With r2SCAN+rVV10, we obtain for Cr3V4 [Cm] a formation energy of 0.04 eV per atom. Calculations on TaMoRuCo2Rh3 [Pm] with GGA-PBEsol yield a formation energy of -0.28 eV per atom. Calculations on Sn4RhLa2 [Amm2] with PET-MAD-S 1.6 (machine-learned potential) yield a formation energy of -0.81 eV per atom. With BLYP, we obtain for In4SeS [C2/m] a formation energy of -0.45 eV per atom. Calculations on Hg5S3Se2 [C2] with TM (remark: doubtful: it includes the strain energy of another functional's geometry) yield a formation energy of -0.11 eV per atom. With PET-OMAD-S (machine-learned potential), we obtain for AlGa3SeTe5 [Cm] a formation energy of -0.34 eV per atom. Calculations on RhRuZr4 [P4/mmm] with PET-OMAD-S (machine-learned potential) yield a formation energy of -0.48 eV per atom. With r²SCAN, we obtain for AlNdSi2 [P-3m1] a formation energy of -0.54 eV per atom. Calculations on TiV5 [C2/m] with HSE (remark: doubtful: it includes the strain energy of another functional's geometry) yield a formation energy of 0.05 eV per atom. With PET-OMat-S (machine-learned potential), we obtain for NiPdPtCo [I-4m2] a formation energy of -0.03 eV per atom. Calculations on Pt2NbSe3Te3 [Cm] with PET-OMAD-S (machine-learned potential) (remark: doubtful: it includes the strain energy of another functional's geometry) yield a formation energy of -0.38 eV per atom. Calculations on SnRhRuY [F-43m] with r²SCAN yield a formation energy of -0.65 eV per atom. With SevenNet-0 (machine-learned potential), we obtain for KRb3C4O4 [Amm2] a formation energy of -0.97 eV per atom. Calculations on In3AlO6 [Imm2] with r²SCAN yield a formation energy of -1.96 eV per atom. With HSE, we obtain for CdSnZnO3 [P21/m] a formation energy of -1.20 eV per atom. Calculations on a 2D sheet of GeP [R-3m] (thickness 1 layer) with MS1 (remark: doubtful: it includes the strain energy of another functional's geometry) yield a formation energy of -0.01 eV per atom. Calculations on Y3Pt2Si3 [Cmcm] with r²SCAN yield a formation energy of -1.21 eV per atom. Calculations on NbTaP2 [C2] with r²SCAN yield a formation energy of -1.06 eV per atom. With HSE06+D3(BJ), we obtain for ScLuS2Br2 [Pmm2] (remark: doubtful: it includes the strain energy of another functional's geometry) a formation energy of -2.30 eV per atom. Calculations on Pb4AgLi3Te4F4 [I-42m] with HSE yield a formation energy of -1.32 eV per atom. Calculations on GaZr3O [Cmcm] with SOGGA yield a formation energy of -1.48 eV per atom. With PET-OMAD-S (machine-learned potential), we obtain for GaYN2 [P3121] a formation energy of -1.05 eV per atom. With WC, we obtain for Mg2Cd3ZnTe6 [Cm] (remark: doubtful: it includes the strain energy of another functional's geometry) a formation energy of -0.51 eV per atom. Calculations on La4Ba3O9 [R3] with mBEEF (remark: doubtful: it includes the strain energy of another functional's geometry) yield a formation energy of -3.40 eV per atom.